We ran r2SCAN+rVV10 on Bi2Ni3 (space group P-3m1, no. 164) and found that its ⟨q_Bader⟩(Ni) is -0.17 e and its ⟨q_Bader⟩(Bi) is 0.26 e. We ran DFT (r2SCAN) on Ag5Ba2In5 (space group Pmmm, no. 47) and found that its dNN(Ag–In) is 2.88 Å, its shortest In–In bond length is 3.06 Å and its dNN(Ba–In) is 3.45 Å. When As4HfLa2Rh3 (space group P-4m2, no. 115) is calculated with DFT (r2SCAN), the interband part of Im ε(ω) at a photon energy of 3 eV is 11 and the interband part of Im ε(ω) at a photon energy of 5 eV is 9.7. When Al9La3Pt2 (space group Immm, no. 71) is calculated with DFT (r2SCAN), the interband part of Im ε(ω) at a photon energy of 0.5 eV is 44, the interband part of Im ε(ω) at a photon energy of 0.75 eV is 30, the interband part of Im ε(ω) at a photon energy of 1 eV is 28, the interband part of Im ε(ω) at a photon energy of 1.25 eV is 29, the interband part of Im ε(ω) at a photon energy of 1.5 eV is 30 and the interband part of Im ε(ω) at a photon energy of 2 eV is 26. When NbTa (space group Pm-3m, no. 221) is calculated with DFT (r2SCAN), the atomic volume is 18.1 Å³ per atom. When Au4BaSr (space group P6/mmm, no. 191) is calculated with DFT (r2SCAN), the partial DOS of Ba 5d states at EF per eV and Ba atom is 0.38, the partial DOS of Sr 4d states at EF per eV and Sr atom is 0.30 and the partial DOS of Au 5d states at EF per eV and Au atom is 0.042. When Mg8Mn3O11 (space group R-3m, no. 166) is calculated with r2SCAN+U, the B0 is 164 GPa. We ran r2SCAN+rVV10 on α-oxalic acid and found that its rate of change of the band gap with pressure is -23.4 meV/GPa, its computed band-gap deformation potential dE_g/d ln V is 0.54 eV, its computed rate of change of the minimum vertical gap with the natural logarithm of volume is 0.54 eV and its bulk modulus (K) is 23.3 GPa. We ran DFT (r2SCAN) on Ir5Zr (space group Cmmm, no. 65) and found that its B0 is 309 GPa. We ran DFT (r2SCAN) on SrAu2ZnSi (space group I-4m2) and found that its atomic volume is 20.9 Å³ per atom. We ran r2SCAN+U+rVV10 on Ag3Br8Ni (space group C2/m, no. 12) and found that its average QTAIM atomic volume of Ag is 18.0 Å³, its average QTAIM atomic volume of Ni is 11.3 Å³ and its average QTAIM atomic volume of Br is 31.4 Å³. When C10H18O4 (space group P-1, no. 2) is calculated with r2SCAN+rVV10 shifted to the HSE06 gap, the n(589 nm) at 39° from the a axis is 1.51, the n (λ = 589 nm, E at 22° to b) is 1.58 and the 589 nm refractive index for polarization 30° off the c-axis is 1.62. We ran hybrid DFT (HSE06) on BGaLi2S4 (space group I-4, no. 82) and found that its computed Eg^dir is 4.02 eV and its bandgap calculated with spin–orbit coupling (SOC) is 4.01 eV. When Zr(HPO4)2 (space group I41cd) is calculated with DFT (r2SCAN), the effective mass of electrons in the (001) plane is 1.9 m₀ and the effective electron mass in the c direction is 1.4 m₀. We ran r2SCAN+rVV10 shifted to the HSE06 gap on Rb3GdI4Br2 (space group C2) and found that its 589 nm refractive index for polarization 51° off the c-axis is 1.70, its refractive index along the b axis at 589 nm is 1.70 and its n(589 nm) at 29° from the a axis is 1.72. When Br8Sn3Sr (space group R-3m, no. 166) is calculated with r2SCAN+rVV10, the elastic stiffness constant C11 is 32.3 GPa, the elastic stiffness constant C12 is 14.3 GPa, the elastic stiffness constant C13 is 12.9 GPa, the elastic stiffness constant C33 is 17.3 GPa, the elastic stiffness constant C44 is 7.7 GPa and the elastic stiffness constant C14 is 0.5 GPa.